Computed values

Task: estimate the r2SCAN result for the (110) surface plane of tetragonal Mg3Sr4 [I4/mmm] (film thickness 8.6 Å).
Answer: work function 2.69 eV

Q: What does r2SCAN give for the (110) surface plane of monoclinic As2SbSe6 [C2/c] (film thickness 15.8 Å)?
A: The work function is 4.97 eV.

Q: What does HSE03 give for the (001) surface plane of orthorhombic Hf4Sc3Zr4 [Immm] (film thickness 17.4 Å)?
A: The work function is 3.35 eV.

Q: What does HSE06 give for the (100) surface of SnSeTe [C2/m] (11.6 Å film) (remark: doubtful: the cell's symmetry or starting geometry may have kept it from a lower structure)?
A: The work function is 4.90 eV.

Q: What does HSE06 give for the (110) surface plane of tetragonal NbTi8 [I4/mmm] (film thickness 18.4 Å)?
A: The work function is 3.98 eV.

Q: What does HISS give for a film with its surfaces parallel to the (110) planes of GaMnNi3 (~8 Å thick, indexed on the ordered crystal's axes, outermost Ni replaced by Pt) (remark: doubtful: the cells may differ in a second way, such as a distortion that only some of them made, so their differences needn't come from the stated change)?
A: The work function is 4.56 eV.

Task: estimate the HSEsol result for the (110) surface plane of orthorhombic Co4FeIr [Pmmm] (film thickness 8.2 Å) (remark: not the ground state; doubtful).
Answer: work function 4.95 eV

Q: What does MS1 give for the (001) surface plane of monoclinic Au3Pd4Ta2 [C2/m] (film thickness 16.3 Å)?
A: The work function is 4.91 eV.